DFT results

InAu₂Al [P4/mmm] was studied in HSE06 (remark: doubtful: the cell is unstable against strain in DFT), where its elastic constant C11 equals 71.83 GPa, its elastic constant C12 equals 93.12 GPa, its elastic constant C13 equals 68.93 GPa, its elastic constant C33 equals 74.05 GPa and its elastic constant C44 equals -37.81 GPa.
Within HSE06, Rb₂AuCuSe₂ [C2/m] is found to have a mean distance from the Se site to its 2 nearest neighbours of 2.372 Å.
Ba3SnTi2O9 [P-3m1] was studied in HSE06, where its density equals 6.544 g/cm³, its mean distance to the nearest neighbour equals 2.153 Å, its lattice constant a equals 5.690 Å, its lattice constant c equals 6.972 Å and its mean distance from the Sn site to its 6 nearest neighbours equals 2.069 Å.
In₃Al₂Sb₅ [Cm] was studied in PBEsol, where its computed band gap equals 0.31 eV.
Within rVV10, CdSn₂As₂ [R3̄m] is found to have a lowest optical phonon at the zone centre (negative if imaginary) of 53.88 cm⁻¹.
Ba₂HgO₃ [R3̄m] was studied in r2SCAN0, where its computed smallest direct gap equals 4.395 eV.
Hf2ZrVN4 [Pmmm] was studied in SevenNet-l3i5 (machine-learned potential), where its lowest optical phonon at the zone centre (negative if imaginary) equals 91.76 cm⁻¹.
Ba₂LaAgF₈ [I4/mmm] was studied in r2SCAN+D4, where its volume equals 17.8 Å³ per atom.
Cd₄Zn₃S₅Te₂ [R3m] (at 4.5 GPa) was studied in vdW-DF3-opt2, where its computed band gap equals 0.00 eV.
Within PET-MAD-S 1.6 (machine-learned potential), Ba2Zn4Al2SiGe [Amm2] (-2.25% uniaxial strain along [001], other dimensions held) (remark: without LO-TO splitting) is found to have a highest zone-center phonon of 355 cm⁻¹.
Within vdW-DF-cx, In₂AlN₃ [P3m1] is found to have a volume of 14.1 Å³ per atom.
Within r2SCAN+rVV10, Ti₂MoZr₆N₃ [C2/m] is found to have a density of states within about 0.4 eV of the Fermi level of 0.700 states/eV per atom.
ZnAlGaSe₂STe [P1] was studied in HSE06, where its computed band gap equals 2.67 eV.
Within r2SCAN, K₂PbZnF₆ [Fm3̄m] is found to have a volume of 17.0 Å³ per atom.
Within r2SCAN, Rb2NaRhI4Br2 [C2/m] (at 4 GPa) is found to have a mean electronic relative permittivity of 4.897 and a long-wavelength refractive index (mean over directions) of 2.213.
Within rev-vdW-DF2, SrAu₂Te₂ [P3̄m1] is found to have a bulk modulus of 38 GPa.